| Compound | Symmetry | System | Functional | Remark | Result | expt. |
|---|---|---|---|---|---|---|
| Cu2O(100) with bridging OH at an areal density of 5.6/nm², standing in for copper's native oxide | - | reaction Mo(MeCp)(CO)2(NO) → Mo(MeCp)(CO)(NO)* + CO (Mo(MeCp)(CO)2(NO) = dicarbonyl(methylcyclopentadienyl)(nitrosyl)molybdenum), 1.43 nm² cell | r2SCAN+rVV10 | - | Mo-O distance at the transition state (a bond that the reaction forms) 2.38 Å; Mo-C distance at the transition state (a bond that the reaction breaks) 2.60 Å; lower bound on the transition state's imaginary frequency 98 cm-1 | - |
| amorphous InGaZnO4 of low density (4.75 g/cm³) | - | In atom (bonded to 5 O; 3.60 Å from the defect) at an O vacancy holding one H (charge +1; as H on metal; the missing O was bonded to 2 Ga and 1 Zn; nearest metals Zn at 2.0 Å, Ga at 2.5 Å, Ga at 3.3 Å, In at 3.6 Å and In at 3.7 Å) | HSE06 on r2SCAN geometries | such values missed their lab check, which had only other elements; a learned potential made the glass; includes a lasting rearrangement of the glass | quadrupole coupling C_Q of ¹¹⁵In 92 MHz | - |
| amorphous SiOCN containing 11 atomic percent hydrogen (modeled as Si40O40N18C10H14) | - | one CO2 molecule | PBE0-D3(BJ) on r2SCAN+rVV10 geometries | not checked against measurements; the glass is a bond-switching model; for the intact gas, which may also react with the glass | solution energy at the lowest site (from the free gas, negative if bound, median over 5 cells) -0.49 eV | - |
| amorphous indium gallium zinc oxide with an atomic ratio of In:Ga:Zn = 4:1:1 | - | In atom (bonded to 5 O; 3.54 Å from the defect) at interstitial H (charge -1; as a hydroxyl; nearest metals Ga at 2.5 Å, Zn at 2.7 Å, In at 2.7 Å, Zn at 3.1 Å and In at 3.2 Å) | HSE06 on r2SCAN geometries | such values missed their lab check, which had only other elements; a learned potential made the glass; it may ionize in a larger cell; metals trap two of the electrons, and in HSE06 such forms are almost never as stable as charge +1 | quadrupole coupling C_Q of ¹¹⁵In -251 MHz | - |
| wurtzite AlN with Mg on 16.7% of the cation sites and Zr on 16.7% of the cation sites | - | (0001) film at 0% biaxial strain, one quasi-random Al32Mg8Zr8N48 cell, single domain | DFT-PBEsol | not checked against measurements | elastic constant C11 286 GPa; elastic constant C12 136 GPa; elastic constant C13 119 GPa; elastic constant C33 208 GPa; elastic constant C44 90 GPa | - |
| single gas-phase pair of neutral Co and Sr atoms | - | lowest electronic state found, the interaction energy over the bare nuclei's repulsion | scalar-relativistic r2SCAN | not checked against measurements | screening function (0.25 Å apart) 0.177; screening function (0.3 Å apart) 0.140; screening function (0.35 Å apart) 0.108; screening function (0.4 Å apart) 0.0855; screening function (0.45 Å apart) 0.0691; screening function (0.5 Å apart) 0.0561 | - |
| amorphous In-Ga-Zn oxide (In:Ga:Zn = 4:2:3) | - | O atom (bonded to 2 In and 2 Zn; 2.73 Å from the defect) at interstitial H (charge -1; as H on metal; nearest metals Zn at 1.6 Å, In at 1.9 Å, In at 2.4 Å, In at 3.1 Å and In at 3.2 Å) | HSE06 on r2SCAN geometries | such values missed their lab check; a learned potential made the glass; usually not the lowest form at this charge; includes a lasting rearrangement of the glass | quadrupole coupling C_Q of ¹⁷O 3.03 MHz | - |
| a shorted capacitor of tetragonal (P4mm) BaTiO3 (001) between IrO2-ended SrIrO3(001) electrodes | - | 17 cation planes thick, ending in BaO, cubic perovskite SrIrO3 strained to fit the film, abrupt single-domain model | PBEsol with a finer k-mesh on r2SCAN+rVV10 geometries | the same calculation in r2SCAN+rVV10 missed its lab check; a band edge is near the Fermi level in r2SCAN+rVV10, so carriers may spill into the film; includes any change in the interface's bonding | change in the electron barrier on polarization switching (pointing away from the electrode minus toward it) 0.70 eV | - |
| Al5 Ni2 Zr1 | I4/mmm | - | DFT-r2SCAN | - | lattice constant a 3.9973 Å; lattice constant c 14.4872 Å | a = 4.01 Å (tetragonal) |
| fluorinated wurtzite ZnO(10-10), with 11.9 F per nm² | - | ligand transfer F* + SiCl4 → Cl* + SiFCl3, which hands Cl to a top Zn atom (originally bonded to 4 F and 1 O), 1.34 nm² cell | r2SCAN+rVV10 | the surface is metastable, as it has a lower form | zero-point correction to the activation barrier (from the adsorbed state) 0.00 eV; zero-point correction to the transition-state energy (relative to the separated reactants) 0.01 eV; zero-point correction to the adsorption energy before reaction 0.01 eV; zero-point correction to the reaction energy (from the separated reactants to the separated products) 0.01 eV | - |
| the reaction OH* → H* + O* on Ir(111) precovered with 9.7 O per nm² | - | 1.03 nm² cell | RPBE//rev-vdW-DF2 | the layer rearranges into a higher form than its reference, and a lower one may exist; the barrier may be too high, as the path starts above the reactants' lowest state; the search may have missed a lower arrangement of the layer | activation barrier from the adsorbed reactant 1.85 eV; reverse activation barrier from the separately adsorbed products 0.74 eV | - |
| gas-phase reaction AlH2(OEt) → AlH2 + OEt | - | - | a collision-limit estimate on r2SCAN-D4//PBE0-D3(BJ) | not checked against measurements | log10 of an upper bound on the high-pressure rate constant in s⁻¹ (200 °C) -31.4; log10 of an upper bound on the high-pressure rate constant in s⁻¹ (300 °C) -22.7; log10 of an upper bound on the high-pressure rate constant in s⁻¹ (400 °C) -16.5 | - |
| single gas-phase pair of neutral Rb and Xe atoms | - | lowest electronic state found, relative to the separate atoms | scalar-relativistic Hartree-Fock | not checked against measurements | interaction energy (2.2 Å apart) 7.890 eV; interaction energy (2.4 Å apart) 4.479 eV; interaction energy (2.6 Å apart) 2.540 eV; interaction energy (2.8 Å apart) 1.450 eV; interaction energy (3 Å apart) 0.845 eV; interaction energy (3.25 Å apart) 0.453 eV | - |
| Rh2Si | Pnma | (001) surface, outer planes as cut: Rh/Rh/Si/Rh at depths of 0.0/1.0/1.3/2.0 Å, axes: 5.5 × 3.9 × 7.4 Å | r2SCAN+rVV10//rev-vdW-DF2 | not checked against measurements | work function 4.34 eV | - |
| Br-loss channel forming AsOBr2⁻ in DEA to gaseous AsOBr3 | - | - | PBE0-D3(BJ)//ωB97X-D3(BJ) | not checked against measurements | thermochemical threshold energy at 0 K -1.89 eV | - |
| polar orthorhombic (Pca21) HfO2 with Ca on 3.12% of the cation sites and compensating vacancies on 1.56% of the O sites | - | clamped to the polar phase's (111) plane at +2% biaxial strain, in its own lowest orientation, one quasi-random Hf31CaO63 cell | r2SCAN+rVV10 | - | mean Bader charge of Ca 1.58 e; mean Bader charge of Hf 2.73 e; mean Bader charge of O -1.37 e | - |
| beta-Si3N4 | P63/m | Hf on Si's site, neutral, 1e20 defects/cm³ | PBEsol (partly with r2SCAN force constants) + T-matrix and Boltzmann transport | the same calculation in r2SCAN missed its lab check; this method makes the pure crystal's conductivity far too high | lattice thermal conductivity at 300 K (perpendicular to c) 36.7 W/(m K); lattice thermal conductivity at 300 K (along c) 70.6 W/(m K) | - |
| interstitial F at the metastable form of the coincidence interface of Si-terminated NiSi2(111) with O-terminated α-quartz SiO2(0001) | - | one solute atom per 0.88 nm², matched at 7:4 surface cells, rotated by 19.1°, SiO2 strained by 2.4% and 2.4% | DFT-r2SCAN | not checked against measurements; an idealized interface, with no sites tried inside the SiO2; the partner has distorted; the clean interface may be only metastable; the fracture surfaces are metastable; the conductor would break within itself first; the bare oxygen-rich face may have a lower form | free-surface segregation energy from an interstitial site in bulk NiSi2 (negative if bound) (solute on the NiSi2 fracture surface) -4.28 eV | - |
| a-InGaO (In:Ga = 2:1) | - | Ga atom (neighbours O at 1.86, 1.89, 1.93, 1.94 and 2.30 Å; nearest metal Ga at 3.05 Å), defect-free, quenched sample 1 | DFT-r2SCAN | not checked against measurements; a learned potential made the glass | initial-state Ga 1s binding-energy shift (relative to its element's mean in the defect-free film) -0.14 eV | - |
| amorphous indium gallium zinc oxide with an atomic ratio of In:Ga:Zn = 3:2:1 | - | O atom (bonded to 2 In, 1 Ga and 1 Zn at 1.86 to 2.44 Å), defect-free, quenched sample 2 | HSE06 on r2SCAN geometries | such values missed their lab check; a learned potential made the glass | quadrupole coupling C_Q of ¹⁷O -3.94 MHz | - |
| 4H-SiC | - | Pt_i diffusion, path: the lowest for long-range travel within one plane, charge 0 | DFT-r2SCAN | not checked against measurements | migration barrier at a hydrostatic volume change of -1.5% 0.983 eV; migration barrier at a hydrostatic volume change of +1.5% 0.922 eV; migration barrier at -2% biaxial strain in the (001) plane 0.930 eV; migration barrier at +2% biaxial strain in the (001) plane 0.910 eV; migration barrier at -1% strain under uniaxial stress along [100] in the most favourable orientation 0.906 eV; migration barrier at +1% strain under uniaxial stress along [100] in the most favourable orientation 0.963 eV | - |
| GaAl7N8 | Cm | Be on Al's site, an ordered alloy, on the 4b site with 4 N neighbours at a mean 1.89 Å, with the pure elements as reservoirs | rev-vdW-DF2 with HSE06 band edges | not checked against measurements | formation energy with Fermi level in mid gap 1.55 eV; most stable charge with Fermi level in mid gap -1 e | - |
| gaseous CF3Cl | - | name: chlorotrifluoromethane | binary-encounter-Bethe (BEB) theory on Hartree-Fock orbitals with an ωB97M-V threshold | - | peak total electron-impact ionization cross section 6.92 Å² | - |
| O interstitial at the asymmetric Σ75 (3 -4 0)/(2 -11 10) grain boundary in fcc Cu (misorientation 52.2°) | - | site ranked 2 of 96 from the most stable by a learned potential, 1.04 solute atoms per nm² | LAK + Landauer transport | the same calculation in r2SCAN missed its lab check on pure metals' clean boundaries | specific resistance added to the clean boundary's 0.11 fΩ m²; specific resistance 0.312 fΩ m²; mean electron reflection probability 26.7 %; Landauer conductance per area 0.8553 ×10¹⁵ S/m² | - |